Computed values

Q: What does Eliashberg theory (on r²SCAN's linear response, with PBEsol's spin-orbit correction) give for Hf7Rh3 [P4/mmm] (spin-orbit: if heavy)?
A: The ξ0 (clean limit, r2SCAN + any SOC correction) is 72 nm, the spread of the SC gap Δ(k) over the FS (r2SCAN, incl. any SOC correction) is 77 % and the λ⟨ω²⟩ is 125 meV².

Q: What does Eliashberg theory (on r²SCAN's linear response, with PBEsol's spin-orbit correction) give for Ta5Se2 [No. 139]?
A: The ξ0 (clean limit, r2SCAN + any SOC correction) is 58 nm, the r2SCAN λ⟨ω²⟩ with spin-orbit correction where applied is 154 meV² and the logarithmic moment ω_log of the Eliashberg spectral function at the r2SCAN level, after any spin-orbit correction is 11.9 meV.

Task: estimate the Eliashberg theory (on r²SCAN's linear response, with PBEsol's spin-orbit correction) result for Cs2In7Sb [P-4m2].
Answer: ξ0 (clean limit, r2SCAN + any SOC correction) 279 nm, r2SCAN λ⟨ω²⟩ with spin-orbit correction where applied 51 meV² and ωln 6.7 meV

Q: What does Eliashberg theory (on r²SCAN's linear response, with PBEsol's spin-orbit correction) give for Y3PtAl3Ge2 [No. 189]?
A: The ξ0 (clean limit, r2SCAN + any SOC correction) is 80 nm, the r2SCAN λ⟨ω²⟩ with spin-orbit correction where applied is 260 meV² and the logarithmic moment ω_log of the Eliashberg spectral function at the r2SCAN level, after any spin-orbit correction is 15.8 meV.